Simulation summary

Within PBEsol, cubic Na3PSe4 is found to have an enthalpy of formation of -0.74 eV atom⁻¹.

InGaN2 [P3m1] (under uniaxial strain of -3% in the [0001] direction) was studied in PET-OMAD-S (machine-learned potential), where its lowest Γ-point phonon frequency excluding acoustic modes (imaginary reported as negative) equals 102.8 cm^-1.

Within PET-MAD-S 1.6+D3(BJ) (machine-learned potential), Mg2Cd2SSe3 [P3m1] (remark: without LO-TO splitting) is found to have a highest Γ-point phonon frequency of 365 cm^-1.

Within TASK, Ba2ScAgO4 [P4/mmm] is found to have a harmonic average of the effective mass of holes over crystal directions of 0.975 m0.

Within SevenNet-0 (machine-learned potential), BaLaTe2 [R-3m] (ε_biax = +2% in the (0001) plane) is found to have a strain energy of 3.458 meV per atom and an average in-plane stress (tensile positive) of 0.712 GPa.

Au2ZnIn2Se4S [Cm] was studied in r2SCAN (remark: doubtful: this method may have relaxed the cell to another structure than the given one), where its G_VRH equals 13.31 GPa and its modulus of elasticity (Hill average) equals 36.33 GPa.

2H-BaNiO3 [P63/mmc] (+1.5% biaxial strain in the (10-10) plane, other dimensions held) was studied in PBEsol, where its lowest Γ-point phonon frequency excluding acoustic modes (imaginary reported as negative) equals -45.10 cm^-1.

Within LDA, Ag2CdGeS3Se [Cm] is found to have a calculated band gap of 0.19 eV.